Calculated properties

## AlN (aluminium nitride) (P6₃mc), hydrogen interstitial at the I2 intrinsic stacking fault on the (0001) plane, charge +1
HSE06 on r²SCAN geometries results
remark: not checked against measurements
minimum segregation energy over sites in the planar fault, for the side of the polar fault on which the defect has the lower energy, negative if bound to the fault: -0.006 eV
dopant segregation energy at the most favorable site near the fault, taken from the side of the polar fault with the lower dopant energy, negative values meaning segregation is favored: -0.031 eV

## the reaction RuO(Cp)* → RuO* + (Cp)* on Ru(0001)
optB88-vdW//rev-vdW-DF2 results
remark: the same calculation in rev-vdW-DF2 missed its lab check; only an estimate, as no saddle converged
activation energy (Ea) relative to the adsorbed reactant state: 0.82 eV

## interstitial O in amorphous In-Ga-Zn oxide (In:Ga:Zn = 2:1:2), at a site where it rests at charge 0 as a peroxide ion, with O bonded to Zn at 1.94 Å, Zn at 1.95 Å, and O bonded to Ga at 1.90 Å, Zn at 2.10 Å
r²SCAN results
remark: a learned potential made the glass; not checked against measurements, and a related check on crystals missed; one site in one model
E(2-/0) - E_VBM: 0.70 eV

## amorphous In-Ga-O with In:Ga = 2:1, O atom (bonded to 2 In and 1 Ga; 3.45 Å from the defect) at an O vacancy holding one H (charge +1; as H on metal; the missing O was bonded to 3 In and 1 Ga; nearest metals In at 2.1 Å, Ga at 2.1 Å, In at 2.4 Å, In at 2.6 Å and In at 3.3 Å)
r²SCAN results
remark: such values missed their lab check; a learned potential made the glass
electric quadrupole coupling constant C_Q of the O-17 nucleus: 4.58 MHz
asymmetry ηQ of the quadrupole coupling tensor: 0.37

## reaction 2 Ni(dmap)2(g) + 2 SiCl4(g) → Ni2Si(s) + 2 CH3N(CH3)CH2C(CH3)O(g) + 2 CH3NCH2(g) + SiCl2(g) + 3 C2H2(g) + 6 HCl(g) + 2 H2O(g), dmap: 1-dimethylamino-2-propoxide
rev-vdW-DF2 results
remark: this method missed its lab check, putting depositions too far uphill
reaction energy (electronic): 15.22 eV
ΔG_rxn (200 °C, each gas at 1 bar): 3.88 eV
ΔG_rxn (300 °C, each gas at 1 bar): 1.81 eV
ΔG_rxn (400 °C, each gas at 1 bar): -0.26 eV

## the Σ3 (55-7)/(-1-13)[1-10] asymmetric tilt grain boundary in diamond-cubic C
r²SCAN results
remark: not checked against measurements; a lower structure may exist; may depend on the cell's size
Griffith work of fracture to the crystal's plain, relaxed surfaces: 9.13 J m-2

## Al at a Σ = 13 (510)[001] symmetric tilt GB in face-centred cubic Cu, one solute atom per 0.98 nm²
RPBE results
remark: only its sign in r2SCAN was checked against measurements
change in ideal work of separation per segregant atom, Rice-Wang thermodynamic model, segregant at its most favourable site on either fracture surface (negative if embrittling): 0.12 eV

## 2H-molybdenum(IV) sulfide (P6₃/mmc), La substitutional on Mo (La(Mo))
HSE06 results
nearest-neighbor La-S distance (charge state 0): 2.68 Å
off-center displacement of La (charge state 0): 0.01 Å
nearest-neighbor La-S distance (charge state -1): 2.68 Å
off-center displacement of La (charge state -1): 0.01 Å
nearest-neighbor La-S distance (charge state -2): 2.68 Å
off-center displacement of La (charge state -2): 0.02 Å

## O-vacancy defect with NH added, near the a-Al₂O₃/a-InGaZnO₄ heterointerface, 0.7 Å into the amorphous InGaZnO4 from interface 2
HSE06 results
remark: one site in one model; a metastable level; the glass itself may hold the carrier; this method missed its lab check
(+1/0) charge transition level above the a-InGaZnO₄ VBM: 0.75 eV

## InGaZnO₄ (indium gallium zinc oxide) (P2/m), complex formed by a Sn substitutional on In and a Ga-site vacancy (Sn(In)–V(Ga)), Ga and Zn ordered in rows, charge -1, spin 1/2, on the In site with 6 O at a mean 2.19 Å, about C1 symmetry, nucleus: Zn with 4 O at 1.95 to 2.01 Å, 1.98 Å from the atom with the most spin
HSE06 results
remark: the isotropic part lacks core polarization
isotropic part of the zinc-67 hyperfine coupling: -17.5 MHz
axial hyperfine parameter b(⁶⁷Zn) (where A∥ = a + 2b): -1.81 MHz

## amorphous In-Ga-Zn oxide (In:Ga:Zn = 1:1:4), Zn atom (bonded to 5 O at 2.00 to 2.41 Å), defect-free, quenched sample 3
LAK on r²SCAN geometries results
remark: such values missed their lab check; a learned potential made the glass
C_Q (e²qQ/h) of ⁶⁷Zn: 18.2 MHz

## nitrided SiO2 on the polar faces of 4H-SiC, Si atom (bonded to 3 C at 1.90 Å; 0.0 Å from the defect's centre; 0.7 Å into the 4H-SiC from the interface at the Si face (0001) of 4H-SiC) at a Si dangling bond (backed by three C) (charge 0; spin moment 1 μB; 0.7 Å into the 4H-SiC from the interface at the Si face (0001) of 4H-SiC) in a stack
HSE06 ΔSCF results
remark: atoms' shifts narrowly missed their lab check; one small model of the interface; the mean of any spin-split line; the frozen core made Si's shifts 12% too large in test molecules
Si 2p core-level shift (CLS) referenced to the average binding energy inside the 4H-SiC with the defect absent: -0.12 eV

## Ta₂N (tantalum heminitride) (P3̄1m), migration of the Co interstitial
r²SCAN results
Bader charge on Co at the saddle point: -0.99 e
magnetic moment of Co at the transition state: 0.79 μB
transition-state relaxation volume: 12.6 Å^3
minimum Co-Ta distance at the transition state: 2.09 Å

## gaseous [V(nPr)4]2
PBE0-D3(BJ) results
remark: a ground state's spin is unsure
magnitude of the dipole moment: 0.26 D
HOMO level: -6.06 eV
computed HOMO/LUMO gap, ΔEH-L: 4.24 eV
ZPVE: 1934.8 kJ/mol
standard entropy S° at 298 K: 1061 J/(mol K)
strongest IR band position (harmonic): 3115 cm-1

## Ga-site Si with added H close to the a-SiO₂/a-InGaZnO₄ interface, 2.5 Å into the amorphous InGaZnO4 from interface 1
r²SCAN results
remark: one site in one model; shallow levels aren't counted
charge state stable throughout the band gap of amorphous InGaZnO₄: 2 e

## gas-phase reaction Cu(hfac)(cod) → Cu(cod) + hfac, cod: 1,5-cyclooctadiene, hfac: hexafluoroacetylacetonate
a collision-limit estimate on ωB97M-V//PBE0-D3(BJ) with Lindemann falloff results
remark: not checked against measurements
log10 of the upper limit to the rate constant in s⁻¹ at 300 °C in 100 Pa of N₂: -23.7

## beryllium-doped Hf₀.₅Zr₀.₅O₂ in the polar Pca2_1 phase, Be on 3.12% of cation sites with compensating V_O on 1.56% of O sites, (111) film at -2% biaxial strain, one quasi-random Zr16Hf15BeO63 cell, single domain, axis 1 the long one and 3 along the polarization as counted from fluorite
r²SCAN results
remark: not checked against measurements
piezoelectric constant e33: -2.02 C/m²
piezoelectric constant e31: -2.02 C/m²
piezoelectric constant e32: -2.29 C/m²
piezoelectric constant e15: -0.64 C/m²
piezoelectric constant e24: 0.56 C/m²

## product complex in the Hf(SiH₃)F₃ + SiH₃F silylation channel of the gas-phase HfF₄ + Si₂H₆ reaction, singlet
ωB97X-D3(BJ) results
r_Hf–F (bond cleaved in the reaction): 2.36 Å
Mayer bond order of the reaction's scissile Hf–F bond: 0.19
interatomic distance for the Si–Si bond that undergoes cleavage: 3.87 Å
Mayer bond order of the silicon–silicon bond that breaks during the reaction: 0.00
hafnium–silicon distance for the bond that the reaction forms: 2.73 Å
Mayer bond order of the Hf–Si bond formed in the reaction: 0.92

## amorphous In-Ga-Zn-O (In:Ga:Zn = 3:1:2), O atom (bonded to 3 In and 1 Zn; 3.75 Å from the defect) at interstitial H (charge +1; as a hydroxyl; nearest metals In at 2.6 Å, In at 2.6 Å, In at 2.7 Å, In at 3.1 Å and In at 3.3 Å)
LAK on r²SCAN geometries results
remark: such values missed their lab check; a learned potential made the glass
electric quadrupole coupling constant C_Q of the O-17 nucleus: -1.42 MHz

## the gas-phase dissociation GeMe2F → GeMeF + CH3
r²SCAN-D4//ωB97X-D3(BJ) results
remark: not checked against measurements
bond dissociation energy D_0: 1.64 eV

## freestanding (001)-oriented antipolar Pbca HfO₂ thin film with a thickness of 6 cation layers, indexed on a 10.0 × 5.2 × 5.0 Å cell, bare
r²SCAN+rVV10 results
remark: the same calculation in HSE06 missed its lab check; the k-mesh can miss a band edge
depth of the bulk valence band maximum below the average of the two surface vacuum levels: 7.88 eV

## the reaction SiO* → O* + Si* on Si-terminated tetragonal MoSi2(112)
rev-vdW-DF2 results
O-Si separation at the saddle point for the dissociating bond: 2.95 Å
imaginary frequency of the transition state (magnitude, rigid slab): 57 cm-1
net Bader charge of the adsorbate at the transition state: -1.44 e
ΔZPE‡ (forward): -0.02 eV

## amorphous In-Ga-O with In:Ga = 3:1, O atom (bonded to 2 In and 1 Ga; 2.69 Å from the defect) at an O vacancy holding one H (charge -1; as H on metal; the missing O was bonded to 3 In and 1 Ga; nearest metals Ga at 1.6 Å, In at 2.3 Å, In at 2.6 Å, In at 3.0 Å and In at 3.6 Å)
r²SCAN results
remark: such values missed their lab check; a learned potential made the glass; it may ionize in a larger cell; metals trap two of the electrons, and in HSE06 such forms are almost never as stable as charge +1
electric quadrupole coupling constant C_Q of the O-17 nucleus: 5.36 MHz
asymmetry ηQ of the quadrupole coupling tensor: 0.73

## the gas-phase dissociation SO2Br → SOBr + O
PBE0-D3(BJ)//ωB97X-D3(BJ) results
remark: not checked against measurements
bond dissociation energy D_0: 3.71 eV

## WSi₂ (tungsten silicide) (I4/mmm), In substitutional on Si (In(Si))
RPBE on r²SCAN geometries results
remark: not checked against measurements; may not be converged with the cell's size
In impurity formation energy, referenced to bulk In and bulk Si: 2.45 eV

## diamond cubic elemental silicon, substitutional Sc (Sc(Si)), net spin 0 μB at charge +1 and 1 μB at charge 0, in a metastable form at charge 0
HISS results
remark: it has rearranged away from the named sites; this method missed its lab check
E(0/+) - E_VBM: 0.49 eV
E_CBM - E(0/+): 0.93 eV

## [La(OH)₂(H₂O)₅]⁺(aq), distorted pentagonal bipyramidal, singlet
ωB97M-V/SMD//B3LYP-D4 with no outer waters results
q_IAO(La): 1.68 e
mean IAO partial charge on the OH ligands: -0.60 e
mean IAO charge of the aqua ligands: 0.10 e
IAO partial charge of the most positively charged hydrogen atom: 0.427 e

## Ge(100)-(2×1), with one SH and one H on each dimer, and every SH on the same side of the row, reaction S-H* + SiMe3(NMe2) → S-SiMe3* + HNMe2 (first ligand exchange), 1.28 nm² cell
ωB97M-V//r²SCAN+rVV10 results
remark: r2SCAN+rVV10 missed its lab check on barriers; a barrierless path may exist; a lower path may exist; the saddle covers only part of the step
activation energy from an intermediate: 0.66 eV
TS energy vs. separated reactants: 0.02 eV
ΔE‡_rev (adsorbed products): 0.87 eV
ΔE‡_overall, largest rise from any state to a subsequent one, desorption step included: 0.66 eV

## amorphous Ga-Zn-O with Ga:Zn = 1:2, Zn atom (neighbours O at 1.98, 1.98, 2.02 and 2.36 Å; nearest metal Zn at 2.81 Å; 1.38 Å from the defect) at an O vacancy (charge +1; the missing O was bonded to 1 Ga and 2 Zn; nearest metals Zn at 1.4 Å, Ga at 1.8 Å, Zn at 3.0 Å, Zn at 3.3 Å and Ga at 3.4 Å)
r²SCAN results
remark: a learned potential made the glass; this form is never the stable one in HSE06
s-projected atomic spin population (PAW sphere): 0.014 electrons
on-site p spin magnetisation within the PAW radius: 0.022 electrons
d-projected spin population within the atomic PAW sphere: 0.022 electrons

## strontium-doped HfO₂ in the polar Pca2_1 phase, Sr on 3.12% of cation sites with compensating V_O on 1.56% of O sites, (111) film at 0% biaxial strain, one quasi-random Hf31SrO63 cell, single domain, axis 1 the long one and 3 along the polarization as counted from fluorite
r²SCAN results
remark: not checked against measurements
effective piezoelectric coefficient d33,f of a clamped film along the film normal: -2.57 pm/V

## HfSiO4 (I41/amd), interstitial Ru, with the pure elements as reservoirs
rev-vdW-DF2 with HSE06 band edges results
remark: a lower state may be missing; not checked against measurements
defect formation energy with EF halfway between the VBM and CBM: 6.20 eV
most stable charge state with the Fermi level at midgap: 2 e

## amorphous SiO₂ bearing 1.4 free OH groups per nm², ligand transfer O* + NbCl5 → O-NbCl4* + Cl*, which hands Cl to a top Si atom (originally bonded to 4 O), 1.45 nm² cell
ωB97M-V//r²SCAN+rVV10 results
remark: not checked against measurements; one patch of a glass that a learned potential made; the site is in a strained three-membered ring; the surface is metastable, as it has a lower form
ΔE_ads before reaction (negative if bound): -1.03 eV
ΔE_rxn (separated reactants → product): -1.83 eV